DFT results

Task: estimate the RPBE result for Y diffusion along the Σ5 (210)[001] symmetric tilt grain boundary in fcc Rh (remark: the same calculation in r2SCAN missed its lab check; may depend on the cell's width).
Answer: Em of the substitutional Y–Rh vacancy pair along [12̄0] 3.39 eV and migration activation energy Em of interstitial(cy) Y parallel to [001] 2.10 eV

Task: estimate the DFT-r2SCAN result for interfacial diffusion of Y along the Ti-terminated Rh(111)–TiN(111) coincidence boundary (matched at 16:13 surface cells, rotated by 13.9°, TiN strained by -0.4% and -0.4%) (remark: this method missed its lab check; an idealized interface).
Answer: Em of the substitutional Y–Rh vacancy pair along [1̄01] 1.88 eV and Em of the substitutional Y–Rh vacancy pair along [12̄1] 1.88 eV